AlGeTa (P4/nmm) | DFT (PBEsol) | Drude ħω_p (rms average over x, y and z): 4.753 eV | free-carrier plasma energy in the ab plane: 5.308 eV | free-carrier plasma energy in the c direction: 3.380 eV | orientation-averaged ρλ product: 13.15 10⁻¹⁶ Ω m² | (ρλ)_ab: 10.65 10⁻¹⁶ Ω m² | ρλ product along [001]: 24.79 10⁻¹⁶ Ω m²
Ag5Pt (P-6m2) | DFT-LDA | mean density of states in a window of roughly ±0.2 eV centred on EF: 0.319 states/eV per atom
Au4BrClCs6 (I4/mmm) | DD-RSH-CAM | computed bandgap energy: 2.58 eV
Li3MgPt4Sc4 (P-1) | DFT (PBEsol) | mean density of states in a window of roughly ±0.4 eV centred on EF: 0.608 states/eV per atom | shear modulus (VRH average): 35.07 GPa | Hill-averaged Young's modulus: 94.00 GPa | ω_max(Γ) of the simulation cell: 499.3 cm^-1 | alloy formation enthalpy from the Cmcm parent compounds MgScPt and LiScPt: 1.827 meV per atom | Poisson's ratio νH in the Hill approximation: 0.340